crystal & space group & theory & width of hyperbolic range [eV] & mean interband ε2 from 800 to 2500 nm \\
\hline
Ca2MgPd3Ga4 & P-4m2 & DFT-r2SCAN & 0.00 & 38 \\
BaNi5 & P6/mmm & DFT-r2SCAN & 0.00 & 35 \\
Zr5Al3C & P6_3/mcm & DFT-r2SCAN & 0.00 & 31 \\
Ti3PtC & Cmcm & DFT-r2SCAN & 0.00 & 42 \\
LaY3Rh4 & R-3m & DFT-r2SCAN & 0.00 & 34 \\
Fe5Co3 & P4/mmm & DFT-r2SCAN & 0.00 & 26 \\
Zr4C2SbP & P-6m2 & DFT-r2SCAN & 0.01 & 42 \\
Hf2NiRhCu2Al2 & P-4m2 & DFT-r2SCAN & 0.00 & 30 \\
Hf2ZrPt2 & P4/mbm & DFT-r2SCAN & 0.00 & 50 \\
CaLaRhCu & Amm2 & DFT-r2SCAN & 0.00 & 29 \\
La2Mg3Rh2 & C2/m & DFT-r2SCAN & 0.00 & 36 \\
SrPt3In3 & Pmmn & DFT-r2SCAN & 0.00 & 44 \\
MgPd2Zn10 & Fmmm & DFT-r2SCAN & 0.00 & 72 \\
MgNi2Ga2 & P-3m1 & DFT-r2SCAN & 0.00 & 18 \\
Ta3NbGe2C2 & P3m1 & DFT-r2SCAN & 0.00 & 34 \\
Zr6Ir5Pd & P2/m & DFT-r2SCAN & 0.00 & 41 \\